First-principles data

Task: estimate the PBEsol on r2SCAN geometries result for Sb on Cu's site in amorphous Cu50Zr50 (mean over sites) (remark: not checked against measurements; a learned potential made the glass; only 1 site gave a value; sites were chosen for an easy hop of the host's atom).
Answer: migration energy for exchange with a neighbouring Cu vacancy 1.92 eV